{"compound": "IrRu4Y2B4", "space_group": "Fmmm", "method": "r2SCAN", "partial DOS of Y 4d states at EF per eV and Y atom": 0.36, "partial DOS of Ru 4d states at EF per eV and Ru atom": 0.84, "partial DOS of Ir 5d states at EF per eV and Ir atom": 0.48, "partial DOS of B 2p states at EF per eV and B atom": 0.22}